Re (P63/mmc), vacancy-mediated migration of Li, on Re's site, paired with a vacancy of Re | RPBE on r2SCAN geometries (remark: not checked against measurements) | 3D migration barrier 1.61 eV | E_saddle,max (solute hops) − E_min (solute–vacancy pair) 0.84 eV | impurity–vacancy binding energy (positive if attractive) 0.15 eV
2H-MoS2 (space group P63/mmc) with C replacing 2.08% of the S atoms (7.7×10²⁰ cm⁻³), bulk layered crystal, periodic array of neutral dopants, at the undoped r2SCAN+rVV10 lattice, no spin-orbit coupling | LAK on r2SCAN+rVV10 geometries (remark: not checked against measurements) | dopant-induced shift of the lowest CBM sublevel 0.025 eV | spectral weight carried by the lowest level arising from the conduction-band-edge splitting 62 % | shift of the second-lowest split CBM level upon doping 0.089 eV | spectral weight of the second-lowest level of the split conduction band edge 19 % | energy shift due to doping of the third-lowest-lying level of the split conduction band bottom 0.297 eV | share of spectral weight in the third-lowest sublevel of the split CBM 8 %
Ti2CN (I41/amd), Cl_i center, another low site, Cl takes a site of N and pushes that atom out, Cl next to 6 Ti and 7 C and 4 N, one N atom moved from its own site to a site of C, host C displaced off the lattice sites, 0.03 Å from the nearest ideal N site | r2SCAN+rVV10 on rescaled r2SCAN geometries (remark: not checked against measurements; the lowest interstitial has a host atom off its site, which may take a high barrier to reach; the small cell strains the interstitial, raising its energy) | ΔE above the r2SCAN lowest-energy site, where Cl has 6 Ti, 8 N and 1 C neighbors and host C is displaced off its lattice sites, excluding ZPE 0.12 eV
third transition state in the aqueous cleavage of the Ti-N bond of Ti(OOH)(OH)2-NHTi(OH)3 (a cluster model of titanium nitride in peroxide) by H2O2 (keeping its O-O bond), 3 further explicit waters, etchant at 1 mol/L, a path on which the metal first binds the new group; at this point: H transfer | ωB97M-V/SMD//B3LYP-D4 | WBI(Ti–N_leaving) 0.50 | q_IAO(central Ti) 1.42 e | intrinsic atomic orbital (IAO) charge of the departing nitrogen -0.90 e
SiF2-O Si-O bond of the ring SiF2O(SiH2O) (a strained SiO2 cluster model) cleaved by HF with H3O⁺ in water, 3 further explicit waters, etchant at 1 mol/L, its parts already together, associative path | PBE0-D3(BJ)/SMD//B3LYP-D4 (remark: this method missed its lab check; the change with temperature is unreliable; rough, as its top isn't a saddle) | log10 of the Eyring rate constant per bond (s⁻¹) at 80 °C and 1 M preassociated etchant 5.6
GaN(0001), with three Cl for every four top Ga atoms, reaction Ga* + Cl* + iPrOH(g) → Ga(OiPr)* + HCl(g) at a top Ga atom (originally bonded to 3 N and 2 Cl), 1.05 nm² cell | RPBE//r2SCAN+rVV10 (remark: not checked against measurements; the polar slab has an unscreened field) | reaction energy ΔE for taking up the ligand 1.14 eV
slab model of the orthorhombic Pbcn Hf0.5Zr0.5O2 (011) surface (free-standing, 8 cation layers), indexed on a 4.9 × 5.7 × 5.2 Å cell, Hf and Zr in alternate planes, with 2 H2O taken up on each face per 38 Å² cell | r2SCAN on r2SCAN+rVV10 geometries (remark: not checked against measurements) | parent-crystal ΔE vs. bulk monoclinic (P21/c) 107.4 meV per cation
hydroxylated anatase TiO2(001) at a terminal OH coverage of 4.7 nm⁻², O atom (bonded to C, and to Ti of the surface; accepting an H bond from O) of intact adsorbed acetylacetone (enol), coverage 0.78 per nm² | r2SCAN+rVV10 (remark: the real surface's full reconstruction is left out) | length of the O–C bond 1.28 Å | adsorbate–surface O–Ti bond length 2.22 Å | H···acceptor distance of the hydrogen bond accepted from O 1.54 Å | Δz above the uppermost heavy atom of the adsorbate-free surface 0.5 Å
RuAl (Pm-3m), vacancy-mediated migration of Os, on Ru's site, paired with a vacancy of Ru | RPBE on r2SCAN geometries (remark: not checked against measurements) | impurity–vacancy binding energy (positive if attractive) 0.00 eV
the reaction CH3CH2I* → CH2CH2I* + H* on Ru(0001) precovered with 3.1 Me-amd per nm², 1.59 nm² cell, Me-amd: N,N'-dimethylacetamidinate | harmonic transition-state theory on r2SCAN+rVV10//rev-vdW-DF2 (remark: the same calculation in rev-vdW-DF2 missed its lab check on clean surfaces' barriers; any barrier to entering the layer is left out; only an estimate, as no saddle converged; may be too fast, as any rise to the separated fragments isn't counted; a reactant or product has no intact minimum; further bonds break past the saddle) | log10(reaction probability per collision from the gas) at 300 °C, site blocking by the layer ignored -1.4
gas-phase TS for protolytic formation of SiH2F2 from SiH2FI and HF with release of HI, singlet path | ωB97X-D3(BJ) | d(Si–I) of the breaking bond 2.70 Å | breaking-bond Si-I MBO 0.76 | d(H–F) of the breaking bond 1.00 Å | breaking-bond H-F MBO 0.72 | forming Si–F bond length 1.97 Å | Mayer bond index for the forming Si-F bond 0.47
decomposition of surface-bound CHCHCH to surface-bound CHCHC and hydrogen adatom on Rh(100) | harmonic transition-state theory on optB88-vdW//rev-vdW-DF2 (remark: the same calculation in rev-vdW-DF2 missed its lab check on barriers) | log10(kf/s⁻¹) at 200 °C 4.2 | log10(kf/s⁻¹) at 300 °C 5.8 | log10(kf/s⁻¹) at 400 °C 6.9 | log10 kb (s⁻¹ per site, unit coverages) at 300 °C 7.4
SiN:H (Si-rich, amorphous, H content 13 at.%, model Si52N56H16), reaction Si-H + NH3 → Si-NH2 + H2 of one molecule with one Si-H bond, at one 1.49 Å bond picked for a low transition state, with the attacked Si bonded to 2 H and 2 N, and the leaving H to 1 Si, with the molecule beside it, before it reacts | r2SCAN+rVV10 (remark: the glass is a bond-switching model) | distance between the attacked Si and the leaving H 1.47 Å | Si(attacked)–N(molecule) distance 3.32 Å | distance between the N of the molecule and the transferred H 1.02 Å | interatomic distance from the departing H to the transferring H 2.93 Å
OH-terminated amorphous InGaZnO4 (6.9 OH nm⁻²), band of the bend of OH bonded to In and Zn (the lower in wavenumber of 2 such; one mode per cell) at the reacting site after the step O-H* + O-AlMe2* → (O)2AlMe* + CH4 (earlier: AlMe3 monomer binds at O-H and loses Me as CH4), 1.2 nm² cell | DFT-PBEsol (remark: such values missed their lab check in r2SCAN+rVV10; one small patch, and a learned potential made the glass; another conformer than in r2SCAN+rVV10; the product may have lower forms; less sure, as it couples to atoms that were held) | wave number (harmonic) 714 1/cm
hydroxylated monoclinic HfO2(-111) with terminal and bridging OH densities of 2.3 and 2.3 nm⁻² respectively, band of the O-H stretch of hydrogen-bonded OH bonded to Ga and Hf (one mode per cell) at the reacting site after the step O-H* + GaEt3 → O-GaEt2* + C2H6, 1.3 nm² cell | r2SCAN+rVV10 (remark: such values missed their lab check in r2SCAN+rVV10; the product may have lower forms) | wave number (harmonic) 3727 1/cm | harmonic frequency with H replaced by D 2712 1/cm
substrate-free single-layer h-BN, one impact of a neutral 25 eV F atom, incident along the normal, on a line that passes 0.71 Å from B at the top and 0.73 Å from N at the top, slab at 0 K, depths below the host's highest atom, negative above it | r2SCAN molecular dynamics (remark: one trajectory, not a mean) | depth coordinate of the projectile at time 49.5 fs 0.03 Å | depth coordinate of the projectile at time 76.5 fs 0.57 Å | depth coordinate of the projectile at time 134.2 fs -0.99 Å | depth coordinate of the projectile at time 226.3 fs -1.28 Å | depth coordinate of the projectile at time 303.9 fs -1.35 Å | depth coordinate of the projectile at time 416.8 fs -1.05 Å
sapphire (Al2O3), La_Al center, in its lowest form at each charge | hybrid DFT (HSE06) (remark: the supercell may bias an open shell's anisotropy; not checked against measurements) | lowest principal value of the defect elastic dipole, q = +1, Fermi energy at the valence-band maximum (expansion positive) 27.5 eV | P2 (principal elastic dipole components ordered P1 ≤ P2 ≤ P3, positive = expansive), q = +1, EF = E_VBM 28.6 eV | highest principal component of the elastic dipole tensor, P_max (charge state +1, Fermi level at the valence band maximum, positive for expansion of the host) 33.7 eV
Ti (P63/mmc), isolated 2.9 nm thick (10-11) slab, 26 atomic layers, both faces Ti-terminated and cut 0.37 Å above the next layer, 300 K, current along [1-210] | PBEsol on rescaled r2SCAN geometries (remark: not checked against measurements; functionals differ widely on its moments) | ballistic conductance per unit width G/W 21.9 G₀/nm | conductance per unit cross-section in the ballistic limit 0.594 ×10¹⁵ S/m² | bulk-normalized ballistic conductance per area 0.910 | bulk-normalized conductivity (CRTA, same τ as bulk) 0.663 | ratio of majority-spin to total ballistic conductance 50 %
diffusion of the pair of substitutional B and a vacancy on Si sites along the (103)[010] symmetric tilt grain boundary in C11b WSi2 | DFT-PBEsol (remark: not checked against measurements) | migration barrier along [010] 1.44 eV | migration barrier along [-301] 2.09 eV | excess migration barrier over bulk for the easiest direction 0.75 eV | migration barrier in the easiest direction minus the bulk's, plus the segregation energy -0.89 eV
Al_In defect near the interface between amorphous Al2O3 and the amorphous In3GaZn2O8 beneath it, 0.1 Å into the amorphous Al2O3 from interface 1, at a site bonded to 5 O | hybrid DFT (HSE06) (remark: one site in one model; shallow levels aren't counted) | stable charge state q at EF = EV (amorphous In3GaZn2O8) 2 e | charge state of lowest formation energy at the conduction band minimum of amorphous In3GaZn2O8 0.00 e
ZnEt2 adsorbed on bare tetragonal SrTiO3(001), SrO-ended, coverage 0.83 per nm², intact | ωB97M-V//r2SCAN+rVV10 (remark: not checked against measurements; the real surface's reconstruction is left out) | Ead (negative values indicate attraction to the surface) -1.55 eV
sulfur-doped SiGe (F-43m) with a dopant concentration of 7.3×10²⁰ atoms/cm³ (3.12% of the silicon replaced), ordered alloy, periodic array of neutral dopants, at the undoped r2SCAN lattice, site symmetry -43m, no spin-orbit coupling | TASK on r2SCAN geometries (remark: not checked against measurements; another form is close in energy, and other methods may prefer it; its carriers are neither clearly free nor bound) | VBM energy of the doped crystal relative to the pristine VBM, after alignment at the host cores -0.109 eV | retained spectral weight at the valence band maximum (VBM) 95 % | S contribution to the valence band maximum 1.9 %
aqueous [TiF3(OH)2]⁻/[TiF3(OH)(H2O)2]⁻ couple (H2O, one H⁺ and one e⁻ consumed) | r2SCAN-D4/SMD//B3LYP-D4 with no outer waters (remark: the same calculation in ωB97M-V/SMD missed its lab check; the method's mean absolute error on like measurements is 0.26 V) | standard reduction potential vs. SHE -1.07 V
C54-TiSi2(111) surface step Si3H8(a) → SiH3SiHSiH3(a) + H(a) (Si-terminated, 3.7 N(CH3)2/nm² preadsorbed), 1.36 nm² cell | optB88-vdW//rev-vdW-DF2 (remark: the same calculation in rev-vdW-DF2 missed its lab check on clean surfaces' barriers; an adsorbed state may be short-lived; it may split as it lands; the layer rearranges into a higher form than its reference, and a lower one may exist) | reaction barrier measured from the adsorbed reactant 0.65 eV